crystal & space group & functional & remark & ΔE$_{mix}$ vs. Cm MgHgSe$_2$ and Cm MgHgTe$_2$ [meV atom⁻¹] \\
\hline
ordered Mg$_{0.5}$Hg$_{0.5}$Te$_{0.75}$Se$_{0.25}$ & No. 8 & optB86b-vdW & doubtful: it includes the strain energy of another functional's geometry & -11.65 \\